Calculated properties

A (10$\bar{1}$0)-cut slab of SZn (≈10-Å-thick layer) was studied in r2SCAN meta-GGA, where its electron affinity equals 3.32 eV.
A two-dimensional crystal of BrPTi in P3m1 (1L) was studied in r²SCAN+D3(BJ) (remark: doubtful), where its electron affinity equals 4.15 eV.
Within PW91, the (11-20) surface of CdGeN2 in P3m1 (4.9 Å film) is found to have an electron affinity of 4.95 eV.
The (001) face of ordered Ge$_{0.25}$Si$_{0.75}$O$_{2}$ in Immm (9.1 Å thick film) was studied in DFT-LDA, where its electron affinity equals 5.65 eV.
Within PBE0@PBE, the (11$\bar{2}$0) face of lonsdaleite Si (H-terminated 7.7 Å slab) is found to have an electron affinity of 2.64 eV.
Within RPBE, the (100) face of tetragonal GeO$_{2}$ (6.6 Å thick film) is found to have an electron affinity of 5.75 eV.
Within DFT-LDA, the (100) face of MgO$_{3}$Zn$_{2}$ in C2/m (13.4 Å thick film) is found to have an electron affinity of 4.36 eV.
A neutral missing hafnium atom in a sheet of HfSSe (calculated in a cell of 36 atoms) was studied in HSE06 hybrid DFT, where its electron affinity equals 6.29 eV.
A two-dimensional (2D) nanosheet of aluminum chloride (AlCl3) (biaxial strain ε_∥ = +1%) was studied in DFT (PBEsol), where its electron affinity equals 2.34 eV.
Within DFT (PBEsol), the (11$\bar{2}$0) face of AsGa$_{3}$PSb in P3m1 (8.1 Å thick film) is found to have an electron affinity of 4.07 eV.
A selenium-for-tellurium substitution in a sheet of MoTe$_{2}$ (site fraction 1/24) was studied in HSE06@PBE, where its electron affinity equals 3.29 eV.
When Sb2Se3 (Pnma) is measured, the electron affinity is 4.15 eV. A sheet of orthorhombic Sb2Se3 in Pnma (2 layers) was studied in HSE06@PBE, where its electron affinity equals 4.23 eV.